Simulation summary

Within r2SCAN+rVV10, an inhibitor layer of butyltrihydroxysilane (bound by Si(nBu)(OH)3 → SiC4H11O3* + ½ H2) on bare W(110) (1.48 nm² cell) (remark: this method missed its lab check on layers' densities and losses; its electronic state is in doubt) is found to have a differential reaction energy per molecule between coverages of 4.7 and 5.4 nm⁻² of -1.82 eV and a differential reaction energy per molecule between coverages of 5.4 and 6.1 nm⁻² of 1.09 eV.

An inhibitor layer of butylsilane (bound by SiH3(nBu) → SiC4H10* + H2) on bare Ru(0001) (1.57 nm² cell) was studied in RPBE//r2SCAN+rVV10 (remark: r2SCAN+rVV10 missed its lab check on layers' densities and losses; some protons have moved), where its differential reaction energy per molecule between coverages of 0 and 0.6 nm⁻² equals -1.44 eV, its differential reaction energy per molecule between coverages of 0.6 and 1.3 nm⁻² equals -1.35 eV, its differential reaction energy per molecule between coverages of 1.3 and 1.9 nm⁻² equals -1.27 eV, its differential reaction energy per molecule between coverages of 1.9 and 2.5 nm⁻² equals -1.16 eV, its differential reaction energy per molecule between coverages of 2.5 and 4.4 nm⁻² equals -0.97 eV and its differential reaction energy per molecule between coverages of 4.4 and 5.1 nm⁻² equals -0.25 eV.

An inhibitor layer of butylphosphonic acid (bound by BuPO3H2 → PC4H10O3* + H*) on bare (001) face of TiSi2 in the C54 structure (Strukturbericht notation) (1.57 nm² periodic slab model) was studied in rev-vdW-DF2//r2SCAN+rVV10 (remark: r2SCAN+rVV10 missed its lab check on layers' densities and losses; sensitive to the site; the slab has a lower form), where its differential reaction energy per molecule between coverages of 3.8 and 4.5 nm⁻² equals -1.05 eV.

Within optB88-vdW on rev-vdW-DF2 geometries, an ordered monolayer of the thiol C12H10S (R-SH → RS* + H*, R = biphenyl-4-yl, H* on a surface anion) on bare monoclinic ZrO2(-111) (remark: not checked against measurements; a small difference, which magnifies errors; at one density or more, protons moved, so the layer isn't quite the equation's product) is found to have a reaction energy per additional molecule as coverage goes from 2.25 to 4.51 nm⁻² (negative if favourable) of -1.4 eV.

Within rev-vdW-DF2, an ordered monolayer of the phosphonic acid C12H27O3P (R-PO(OH)2 → RPO3H* + H*, R = dodecyl, H* on a surface anion) on bare rutile TiO2(110) (remark: not checked against measurements; sensitive to the slab's thickness; a small difference, which magnifies errors; at one density or more, protons moved, so the layer isn't quite the equation's product) is found to have a reaction energy per additional molecule as coverage goes from 2.61 to 3.49 nm⁻² (negative if favourable) of -2.7 eV.

Within BEEF-vdW on rev-vdW-DF2 geometries, an ordered monolayer of the silanetriol C11H24O3Si (O-H* + R-Si(OH)3 → O-Si(OH)2R* + H2O, R = undec-10-enyl) on α-quartz SiO2(0001) surface with a geminal silanol density of 9.7 nm⁻² (remark: not checked against measurements; the silanes aren't cross-linked; a small difference, which magnifies errors; at one density or more, includes a rearrangement of the surface) is found to have a reaction energy per additional molecule as coverage goes from 3.25 to 4.87 nm⁻² (negative if favourable) of -0.3 eV.

An ordered monolayer of the silanetriol C6H8O3Si (O-H* + R-Si(OH)3 → O-Si(OH)2R* + H2O, R = phenyl) on (0001)-oriented α-Al2O3 with a hydroxylated surface (15.3 bridging OH sites/nm²) was studied in optB88-vdW on rev-vdW-DF2 geometries (remark: not checked against measurements; the silanes aren't cross-linked; a small difference, which magnifies errors), where its reaction energy per additional molecule as coverage goes from 3.41 to 5.11 nm⁻² (negative if favourable) equals 1.7 eV.

Within optB88-vdW on rev-vdW-DF2 geometries, an ordered monolayer of the carboxylic acid C11H5F17O2 (R-COOH → RCOO* + ½ H2, R = 1H,1H,2H,2H-perfluorodecyl) on (100) face of bare copper (remark: not checked against measurements; a small difference, which magnifies errors) is found to have a reaction energy per additional molecule as coverage goes from 2.25 to 2.63 nm⁻² (negative if favourable) of -2.6 eV and a reaction energy per additional molecule as coverage goes from 2.63 to 3.16 nm⁻² (negative if favourable) of -1.4 eV.

An inhibitor layer of pyridine (bound by pyridine → C5H4N* + ½ H2) on clean (100) surface of TiN (1.78 nm² periodic slab model) was studied in r2SCAN+rVV10 (remark: this method missed its lab check on layers' densities and losses; its electronic state is in doubt), where its differential reaction energy per molecule between coverages of 3.4 and 3.9 nm⁻² equals -0.88 eV, its differential reaction energy per molecule between coverages of 3.9 and 4.5 nm⁻² equals -0.56 eV and its differential reaction energy per molecule between coverages of 4.5 and 5 nm⁻² equals -0.28 eV.

Within r2SCAN+rVV10 on rev-vdW-DF2 geometries, an ordered monolayer of the alkene C13H26 (Si-H* + R-CH=CH2 → Si-CH2CH2R*, R = undecyl) on (111)-oriented silicon passivated with one hydrogen atom on each topmost atom (remark: not checked against measurements; a small difference, which magnifies errors) is found to have a reaction energy per additional molecule as coverage goes from 3.13 to 3.91 nm⁻² (negative if favourable) of -2.6 eV and a reaction energy per additional molecule as coverage goes from 3.91 to 5.21 nm⁻² (negative if favourable) of -0.2 eV.

Within BEEF-vdW on rev-vdW-DF2 geometries, an ordered monolayer of the phosphonic acid C18H39O3P (R-PO(OH)2 → RPO3H* + H*, R = octadecyl, H* on a surface anion) on bare rutile SnO2(110) (remark: not checked against measurements; sensitive to the slab's thickness; a small difference, which magnifies errors; at one density or more, a proton has passed between the heads, so the equation gives their average form; at one density or more, protons moved, so the layer isn't quite the equation's product) is found to have a reaction energy per additional molecule as coverage goes from 2.33 to 3.11 nm⁻² (negative if favourable) of -2.8 eV.

Within r2SCAN+rVV10, an inhibitor layer of 1-octanethiol (bound by OctSH → C8H17S* + ½ H2) on bare molybdenum(110) (1.54 nm² periodic slab model) (remark: this method missed its lab check on layers' densities and losses) is found to have a differential reaction energy per molecule between coverages of 0 and 0.7 nm⁻² of -3.51 eV, a differential reaction energy per molecule between coverages of 0.7 and 1.3 nm⁻² of -3.53 eV, a differential reaction energy per molecule between coverages of 1.3 and 2 nm⁻² of -3.13 eV, a differential reaction energy per molecule between coverages of 2 and 2.6 nm⁻² of -2.82 eV, a differential reaction energy per molecule between coverages of 2.6 and 3.3 nm⁻² of -2.84 eV and a differential reaction energy per molecule between coverages of 3.3 and 3.9 nm⁻² of -3.47 eV.

Within rev-vdW-DF2//r2SCAN+rVV10, an inhibitor layer of butanethiol (bound by BuSH + OH* → C4H9S* + H2O) on model of the native oxide film on cobalt, wurtzite CoO(0001) with bridging OH at a surface density of 5.7 nm⁻² (1.40 nm² periodic slab model) (remark: r2SCAN+rVV10 missed its lab check on layers' densities and losses; this method nearly closes the oxide's gap) is found to have a differential reaction energy per molecule between coverages of 4.3 and 5 nm⁻² of -1.65 eV and a differential reaction energy per molecule between coverages of 5 and 5.7 nm⁻² of -1.03 eV.

Within RPBE//r2SCAN+rVV10, an inhibitor layer of butanethiol (bound by BuSH → C4H9S* + H*) on clean CoSi2(111) whose top three atomic planes are Si, Co and Si, in that order (1.10 nm² periodic slab model) (remark: r2SCAN+rVV10 missed its lab check on layers' densities and losses) is found to have a differential reaction energy per molecule between coverages of 0 and 0.9 nm⁻² of -1.09 eV, a differential reaction energy per molecule between coverages of 0.9 and 1.8 nm⁻² of -0.88 eV, a differential reaction energy per molecule between coverages of 1.8 and 2.7 nm⁻² of -0.49 eV, a differential reaction energy per molecule between coverages of 2.7 and 3.6 nm⁻² of 0.10 eV and a differential reaction energy per molecule between coverages of 3.6 and 4.6 nm⁻² of 0.51 eV.

Within optB88-vdW on rev-vdW-DF2 geometries, an ordered monolayer of the carboxylic acid C12H22O2 (R-COOH → RCOO* + H*, R = undec-10-enyl, H* on a surface anion) on (-111) face of bare monoclinic HfO2 (remark: not checked against measurements; a small difference, which magnifies errors) is found to have a reaction energy per additional molecule as coverage goes from 2.29 to 4.58 nm⁻² (negative if favourable) of -2.9 eV.

An inhibitor layer of 3-hexyne (bound by hexyne + H* → C6H11*) on amorphous WO3 with 4.1 OH/nm² (model of the native oxide on W) (1.46 nm² periodic slab model) was studied in rev-vdW-DF2//r2SCAN+rVV10 (remark: r2SCAN+rVV10 missed its lab check on layers' densities and losses; one patch of a glass that a learned potential made), where its differential reaction energy per molecule between coverages of 0 and 0.7 nm⁻² equals -1.75 eV, its differential reaction energy per molecule between coverages of 0.7 and 1.4 nm⁻² equals -1.77 eV, its differential reaction energy per molecule between coverages of 1.4 and 2 nm⁻² equals -1.59 eV, its differential reaction energy per molecule between coverages of 2 and 2.7 nm⁻² equals -1.26 eV and its differential reaction energy per molecule between coverages of 2.7 and 3.4 nm⁻² equals -0.56 eV.